TlZr3F13 [P-3m1] | HSE06 hybrid DFT | calculated least direct gap: 5.99 eV
AcTaO4 [C2/c] | r2SCAN meta-GGA | energy of formation: -3.51 eV per atom
B₆O₃N₄ [No. 43] | HSE06 hybrid DFT | calculated least direct gap: 5.84 eV
RhFeNa₂O₆ [No. 14] | r2SCAN+U | largest atomic moment: 3.36 μB | magnetisation: 0.00 T | size of the spin polarisation at Fermi level: 0.00 % | lead of parallel spins over the best other order: -60 meV per magnetic atom